## monoclinic hafnia [#14], hafnium-site aluminum adjacent to a copper interstitial, charge +1, spin 1/2, about C1 symmetry, nucleus: Al with 5 O at 1.79 to 2.13 Å and 1 Cu at 2.49 Å, part of the defect, 2.49 Å from the atom with the most spin
DD-PBE0 on HSE06 geometries results
remark: the isotropic part lacks core polarization
isotropic hyperfine parameter a for ²⁷Al: -5.72 MHz
²⁷Al dipolar hyperfine coupling b (A∥ = a_iso + 2b): 0.74 MHz

## cubic LiF (lithium fluoride) [#225], tensile loading in the [111] direction, uniaxial stress state
DFT-r2SCAN results
remark: past the first instability in r2SCAN
E_strain at tensile strain ε = 32.5%: 324.7 meV/atom
E_strain at tensile strain ε = 35%: 369.0 meV/atom
E_strain at tensile strain ε = 37.5%: 415.1 meV/atom
E_strain at tensile strain ε = 40%: 462.8 meV/atom
E_strain at tensile strain ε = 42.5%: 511.7 meV/atom
E_strain at tensile strain ε = 45%: 561.7 meV/atom

## hydroxylated monoclinic ZrO2(-111) surface (4.5 bridging OH/nm²), F atom (bonded to Xe, and to Zr of the surface) of intact adsorbed XeF2, surface coverage 0.75 nm⁻²
r²SCAN ΔSCF on r²SCAN+rVV10 geometries results
remark: not checked against measurements; at best metastable, as a reacted form is lower
F 1s binding-energy shift excluding final-state relaxation, relative to F bound to Xe in gaseous XeF2: 0.50 eV

## CaF2 [Fm-3m], Be migration by the interstitial mechanism, path: the lowest for long-range travel, charge +2
DFT-HSE06 results
remark: a rival form or path lies close; not checked against measurements
lowest principal value of the migration dipole tensor, P_saddle − ⟨P_ground⟩ with the ground state averaged over its orientations (positive when it dilates the lattice): -3.7 eV
middle principal value of the elastic dipole difference between the transition state and the orientational average of the ground state, positive for expansion: 0.7 eV
maximum eigenvalue of the elastic dipole difference P_saddle − ⟨Pgs⟩, with ⟨ ⟩ the average over orientations (positive = expansive): 3.5 eV

## bare Mo(110) surface, band of the Pt-C stretch of CH3 bonded to two Mo and Pt (mixed with the Pt-C stretch of CH3 bonded to Pt; one mode per cell) at the reacting site after the step Pt(MeCp)Me3 → Pt(MeCp)Me2* + Me*, lateral cell size 1.1 nm²
DFT-PBEsol results
remark: such values missed their lab check in r2SCAN+rVV10; other bonds also changed, which the equation doesn't show; the product may have lower forms
wave number (harmonic): 505 cm-1

## HF2⁻-induced cleavage of the Sn-O bond in the Sn(CH3)(OH)2-OSn(OH)2CH3 cluster model of a tin-oxo resist, in aqueous solution, alternative path (not the lowest found) with the incoming ligand adding to the metal first, 3 extra explicit waters, 1 M etchant
LC-ωPBE-D3(BJ)/SMD//B3LYP-D4 results
remark: this method missed its lab check; the metal has fewer neighbors than in many solids, so may react far more easily than its film; the metal may hold too few waters; ωB97M-V's barriers on metals are below measured ones; forms with a further bridge, which can be much lower, were left out
maximum Gibbs energy rise from the reactants or any minimum to a later transition state at 25 °C: 27.7 kJ/mol

## otherwise unpassivated InSb(110) surface, reaction AsH3(g) + Cl* → AsH2* + HCl(g) (exchange with a surface group; the molecule's H atom bonds to the surface group's Cl atom, and the rest of the molecule stays on the surface) at a surface In atom, Sb-H at a neighbouring site, 1.80 nm² periodic surface cell
rev-vdW-DF2//r²SCAN+rVV10 results
remark: not checked against measurements; a higher saddle may lie on the way; the barrier may be largely the molecule's release from another site
barrier height referenced to the adsorbed state: 1.72 eV
apparent barrier referenced to separated reactants: 1.19 eV
reverse barrier from the adsorbed products: 0.86 eV

## F-covered GaN(0001) having three F atoms for each four uppermost Ga, at an adsorbed HF coverage of 5.7 nm⁻², lateral cell area of 1.05 nm²
HSE06//r²SCAN+rVV10 results
remark: a rebuilt layer, which a real surface needn't reach; the polar slab has an unscreened field
valence band maximum of the slab's upper half relative to vacuum: -8.51 eV
E_CBM − E_vac for the slab's top half: -4.28 eV

## hexagonal VN (vanadium mononitride) [#187], vacancy-mediated migration of gallium, substitutional on the N site, paired with a N vacancy, chemical potentials limited by the elemental phases or spontaneous vacancy formation, competing compounds neglected
RPBE on r²SCAN geometries results
remark: the same calculation in r2SCAN missed its lab check; a structure wasn't relaxed in its final electronic state; an upper bound; diffusion in real samples may be far faster
activation energy of diffusion with equilibrium vacancies, V-rich: 3.58 eV
activation energy of diffusion with equilibrium vacancies, N-rich: 5.52 eV

## 1 ML H(fcc)/Ru(0001), C atom (bonded to 3 H and N) of intact adsorbed MeNH2, surface coverage 0.99 nm⁻²
PBEsol ΔSCF on r²SCAN+rVV10 geometries results
remark: its lab check passed, but had no case like this
C 1s binding energy (referenced to the Fermi level, calibrated to one measured line): 285.85 eV

## a-In–Ga–Zn–O with cation ratio In:Ga:Zn = 1:4:1, Ga atom (bonded to 5 O; 3.58 Å from the defect) at an O vacancy (charge +2; the missing O was bonded to 2 In and 1 Ga; nearest metals In at 2.3 Å, Ga at 2.7 Å, In at 2.8 Å, Ga at 3.1 Å and Ga at 3.3 Å)
DFT-r2SCAN results
remark: such values missed their lab check; a learned potential made the glass; the sign means little, as η is near 1
⁷¹Ga quadrupole coupling constant (C_Q): 14.6 MHz
EFG tensor asymmetry: 0.90

## (111) surface of brookite (Pbca) TiO2, long axis a, with water at a chemical potential of -1.0 eV from a free molecule's energy at 0 K, lowest termination found
r²SCAN+rVV10 results
remark: not checked against measurements
H2O coverage: 5.4 H2O per nm²